Simulation summary

At the r2SCAN ΔSCF on r2SCAN+rVV10 geometries level, a surface Y atom (bonded to 5 O, and to 2 O of the adsorbate; 1.4 Å below the adsorbate-free surface's top heavy atom) beside reacted acetylacetone (enol) (split into C5H7O2 (on Y) and H (on O)) on hydroxylated bixbyite Y2O3(111) substrate with 3.1 × 10¹⁴ bridging OH groups/cm² (coverage 0.52 per nm²) (remark: its lab check passed, but had no case like this; its calibration, in a metal, may not carry over; other products may be lower; less sure for a transition metal in a compound) shows a core-level Y 3d5/2 binding energy (from the vacuum level of the adsorbate-free surface, calibrated to one measured line) of 160.58 eV.

At the PBEsol ΔSCF on r2SCAN+rVV10 geometries level, a Y atom (in C12H14Y; bonded to 10 C, and to 2 O of the surface) of the adsorbed product of the step O-H* + Y(MeCp)3 → O-Y(MeCp)2* + MeCpH on α-cristobalite SiO2(101) surface with 4.9 single silanol groups per nm² (coverage 0.61 per nm²) (remark: its lab check passed, but had no case like this; its calibration, in a metal, may not carry over; the product may have lower forms; less sure for a transition metal in a compound) shows a core-level Y 3d5/2 binding energy (from the vacuum level of the adsorbate-free surface, calibrated to one measured line) of 162.05 eV.